{"compound": "Ca2HfO4", "space_group": "#139", "method": "vdW-DF3-opt2", "electron effective mass m* [m0]": 0.47}
{"compound": "BaNiC2O6", "space_group": "#166", "method": "r2SCAN", "remark": "not the ground state; doubtful", "electron effective mass m* [m0]": 1.74}
{"compound": "Pd3V2S8", "space_group": "#164", "method": "rVV10", "electron effective mass m* [m0]": 0.94}
{"compound": "ordered CuI0.75Cl0.25", "space_group": "#215", "system": "biaxial ε_∥ = -1.5%, (001) plane", "method": "optB88-vdW", "electron effective mass m* [m0]": 0.17}
{"compound": "ordered NaSe0.5S0.5", "space_group": "#186", "system": "biaxial ε_∥ = -1.6%, (10-10) plane", "method": "vdW-DF2", "electron effective mass m* [m0]": 0.39}
{"compound": "CdSiCl6", "space_group": "#148", "method": "optB86b-vdW", "electron effective mass m* [m0]": 0.48}
{"compound": "KGeO2H", "space_group": "Cmcm", "method": "PBEsol", "electron effective mass m* [m0]": 2.28}
{"compound": "Ba2BiTaO6", "space_group": "R-3", "method": "PBEsol", "electron effective mass m* [m0]": 0.48}
{"compound": "Sr3MgFe2O9", "space_group": "#164", "system": "biaxial ε_∥ = -4.5%, (0001) plane", "method": "LAK", "electron effective mass m* [m0]": 0.63}
{"compound": "CsLaSn2O6", "space_group": "#123", "method": "r2SCAN+rVV10", "electron effective mass m* [m0]": 0.21}
{"compound": "C16H11IO", "space_group": "#1", "method": "r2SCAN+D3(BJ)", "remark": "doubtful", "electron effective mass m* [m0]": 4.91}
{"compound": "Au2AlGaO4", "space_group": "#166", "method": "LDA", "remark": "doubtful: the gap is so narrow that the bands may be inverted", "electron effective mass m* [m0]": 0.48}